Simulation summary

According to r2SCAN+rVV10, polar orthorhombic (Pca21) HfO₂ with N on 1.56% of the anion sites and H on 1.56% of the anion sites (no applied stress or strain, modeled with a Hf₃₂O₆₂NH cell) has an effective number of nearest neighbors of Hf of 6.8, an average bond distance of Hf to its bonded neighbors of 2.132 Å, an effective number of nearest neighbors of O of 3.4, an average bond distance of O to its bonded neighbors of 2.130 Å, an effective number of nearest neighbors of N of 4.0 and an average bond distance of N to its bonded neighbors of 2.123 Å.
According to r2SCAN+rVV10, P21/c Hf₀.₅Zr₀.₅O₂ with N substituting on 3.12% of anion sites, charge-balanced by O vacancies at 1.56% site concentration (in-plane lattice fixed to the polar phase's (111) plane at +2% biaxial strain, most stable orientation of this phase, one Hf₁₆Zr₁₆O₆₁N₂ special quasirandom structure) has an effective number of nearest neighbors of Hf of 6.6, an average bond distance of Hf to its bonded neighbors of 2.123 Å, an effective number of nearest neighbors of Zr of 6.6, an average bond distance of Zr to its bonded neighbors of 2.140 Å, an effective number of nearest neighbors of O of 3.4 and an average bond distance of O to its bonded neighbors of 2.129 Å.